Compound; Space group; Theory; Remark; Result
ScPd₂Si₂; P4/nmm; r²SCAN; -; enthalpy of formation -0.78 eV/atom
Sc₄Ni₂InSi₄; C2/m; r²SCAN; -; "interband part of Im ε(ω) at a photon energy of 0.5 eV 49; interband part of Im ε(ω) at a photon energy of 0.75 eV 30; interband part of Im ε(ω) at a photon energy of 1 eV 32; interband part of Im ε(ω) at a photon energy of 1.25 eV 27; interband part of Im ε(ω) at a photon energy of 1.5 eV 23; interband part of Im ε(ω) at a photon energy of 2 eV 20"
Mg₅Zr₄; I4/mmm; r²SCAN; metallic, and in good metals electrons carry most of the heat; "Pugh's ratio B/G 1.73; longitudinal sound velocity 5.24 km/s; shear wave velocity 2.99 km/s; mean acoustic wave velocity 3.32 km/s; ΘD 349 K; κph,min 0.78 W/m·K"
MgCoFe2Ti3(PO4)6; P1; r2SCAN+U; -; "Mg-site Vzz -1.35 ×10²¹ V/m²; quadrupole asymmetry parameter for magnesium 0.55; absolute value of the nuclear quadrupole coupling constant of magnesium 6.49 MHz; Mg NQR frequency ν_NQR (highest line) 1.85 MHz; Co-site Vzz 8.65 ×10²¹ V/m²; quadrupole asymmetry parameter for cobalt 0.70"
Nb₃Ru₃Ir₂; Pmmm; r²SCAN; -; "n(Nb 4d) per atom summed over filled states 4.1; centre of gravity of the occupied Nb 4d states with respect to the Fermi energy -3.04 eV; n(Ru 4d) per atom summed over filled states 7.2; centre of gravity of the occupied Ru 4d states with respect to the Fermi energy -2.78 eV; n(Ir 5d) per atom summed over filled states 7.8; centre of gravity of the occupied Ir 5d states with respect to the Fermi energy -3.32 eV"
NdRu₄P₁₂; Im3̄; r²SCAN; metallic, and in good metals electrons carry most of the heat; "Pugh's ratio B/G 1.58; longitudinal sound velocity 7.44 km/s; shear wave velocity 4.36 km/s; mean acoustic wave velocity 4.83 km/s; ΘD 577 K; κph,min 1.4 W/m·K"
Sr₄MnTi₃O₁₂; Im3̄m; r2SCAN+U; -; "closest Mn–O contact distance 1.91 Å; closest Ti–O contact distance 1.94 Å; closest Sr–O contact distance 2.74 Å"
SrSnVF₆; P3̄1c; r2SCAN+U; -; "average atomic basin volume of strontium from Bader analysis 17.7 Å³; average atomic basin volume of tin from Bader analysis 20.6 Å³; average atomic basin volume of vanadium from Bader analysis 10.7 Å³; average atomic basin volume of fluorine from Bader analysis 15.8 Å³"
SrCaCu(PO₄)₂; P1̄; r2SCAN shifted to the HSE06 gap; -; "static refractive index n(0) 1.68; clamped-ion dielectric permittivity ε(∞) 2.81; refractive index at 589 nm 1.70; long-wavelength birefringence 0.067; refractive-index anisotropy at 589 nm 0.077; reciprocal dispersive power 49"
V₂OF₅; P1; r2SCAN+U; -; "average atomic basin volume of vanadium from Bader analysis 7.3 Å³; average atomic basin volume of oxygen from Bader analysis 14.8 Å³; average atomic basin volume of fluorine from Bader analysis 14.1 Å³"
NaTl₂AgI₄; P2/m; r2SCAN + spin-orbit coupling; -; "spin splitting of the valence band 0.00 meV; valence-band spin-splitting strength αv 0.00 eV Å; SOC-induced conduction-band spin splitting 0.00 meV; spin-splitting coefficient αCB 0.00 eV Å"
GdAg₂FeO₄; P3̄m1; r2SCAN+U; -; "mean atoms-in-molecules (AIM) charge on Ag 0.51 e; mean atoms-in-molecules (AIM) charge on Gd 2.07 e; mean atoms-in-molecules (AIM) charge on Fe 1.91 e; mean atoms-in-molecules (AIM) charge on O -1.25 e"
La4CO3; Cmmm; r²SCAN; -; "elastic tensor component C11 198 GPa; elastic tensor component C12 67.3 GPa; elastic tensor component C13 92.8 GPa; elastic tensor component C22 238 GPa; elastic tensor component C23 70.6 GPa; elastic tensor component C33 211 GPa"
ScZnAl; Immm; r²SCAN; -; "absolute value of the nuclear quadrupole coupling constant of zinc 13.8 MHz; Zn NQR frequency ν_NQR (highest line) 4.13 MHz; Al-site Vzz 2.57 ×10²¹ V/m²; quadrupole asymmetry parameter for aluminum 0.02; absolute value of the nuclear quadrupole coupling constant of aluminum 9.11 MHz; Al NQR frequency ν_NQR (highest line) 2.73 MHz"
RbYMgBr₆; P3̄1c; r2SCAN+rVV10; -; "Rb-site Vzz -1.51 ×10²¹ V/m²; quadrupole asymmetry parameter for rubidium 0.00; absolute value of the nuclear quadrupole coupling constant of rubidium 4.87 MHz; Rb NQR frequency ν_NQR (highest line) 2.43 MHz; Y-site Vzz 0.45 ×10²¹ V/m²; quadrupole asymmetry parameter for yttrium 0.00"
Cs₄Bi₂S₅; Cm; r2SCAN+rVV10; -; theoretical band gap 2.37 eV